DFT results

Crystal, Case, Method, Remark, Result
unsupported 8-cation-layer HfO2 (110) slab cleaved from the monoclinic P21/c phase, after adsorption of 1 HF per 38 Å² on each of the two surfaces, one-shot HSE06 on r2SCAN+rVV10 orbitals and geometries, not checked against measurements; sensitive to the arrangement of H; the k-mesh can miss a band edge, bulk-referenced electron affinity (average of the two surfaces) 2.73 eV
"slab model of the orthorhombic Pca21 Hf0.5Zr0.5O2 (010) surface (free-standing, 6 cation layers)", "[001] polar axis, layer-by-layer Hf/Zr ordering, biaxial strain ε = -1.5%, adsorbate-free", HSE06 on r2SCAN+rVV10 geometries, not checked against measurements; the k-mesh can miss a band edge, bulk-referenced electron affinity (average of the two surfaces) 2.60 eV
"free-standing α-Al2O3(01-12) slab (corundum, R-3c) with 8 cation layers", "Miller indices referred to a 4.8 × 4.8 × 13.0 Å cell, NH substituted for O, 1 per 24 Å² surface cell on each side", one-shot HSE06 on r2SCAN+rVV10 orbitals and geometries, not checked against measurements; sensitive to the arrangement of H; the k-mesh can miss a band edge, bulk-referenced electron affinity (average of the two surfaces) -0.38 eV
a free-standing (0001) film of 4 cation layers cut from wurtzite (P63mc) ZnO, "2×2 cell, with 2 × (F⁻ added on the positive face and H⁺ added on the negative face) per 36 Å² cell", r2SCAN+rVV10, not checked against measurements; sensitive to the arrangement of H; the k-mesh can miss a band edge, electron affinity from the bulk CBM at the positive polar surface 5.64 eV; bulk-based EA of the negatively polarized surface 3.77 eV
"β-Ga2O3 film (C2/m phase, (010) orientation, free-standing, 9 cation layers)", "clean slab, indexed to a 12.2 × 3.0 × 5.8 Å bulk cell", one-shot HSE06 on r2SCAN+rVV10 orbitals and geometries, not checked against measurements; the k-mesh can miss a band edge, bulk-referenced electron affinity (average of the two surfaces) 4.42 eV
"c-ZrO2 (110) slab in vacuum (Fm-3m, 5 cation layers)", "clean surface, symmetry-constrained", one-shot HSE06 on r2SCAN+rVV10 orbitals and geometries, not checked against measurements; keeps its phase only while its symmetry is held; the k-mesh can miss a band edge, bulk-referenced electron affinity (average of the two surfaces) 1.26 eV
freestanding anatase (I41/amd) TiO2 (101) slab with 4 cation layers, "2×1 supercell, 1 NH3 adsorbed on each surface per 39 Å² cell", r2SCAN+rVV10, not checked against measurements; sensitive to the arrangement of H; the k-mesh can miss a band edge, "electron affinity E_ea of the termination with the higher vacuum energy, using the bulk conduction band edge 3.24 eV; bulk-based EA of the surface with the lower E_vac 3.21 eV"
"(0001)-cut slab of B4 (wurtzite, P63mc) AlN with 2 cationic layers and vacuum on both sides", "3 each of F⁻ and H⁺ adsorbed on the positive and negative surfaces, respectively, per 2×2 cell of 33 Å²", HSE06 on r2SCAN+rVV10 geometries, not checked against measurements; sensitive to the arrangement of H; the k-mesh can miss a band edge, electron affinity from the bulk CBM at the positive polar surface 4.32 eV; bulk-based EA of the negatively polarized surface -0.25 eV
free-standing rutile (P42/mnm) SnO2(101) slab with 10 cation layers, bare surfaces, r2SCAN+rVV10, not checked against measurements; the k-mesh can miss a band edge, bulk-referenced electron affinity (average of the two surfaces) 6.02 eV
free-standing (01-11) film of 2 cation layers cut from hexagonal (P-3m1) La2O3, "clean slab, indexed to a 3.9 × 3.9 × 6.1 Å bulk cell", r2SCAN+rVV10, not checked against measurements; the k-mesh can miss a band edge, bulk-referenced electron affinity (average of the two surfaces) 0.96 eV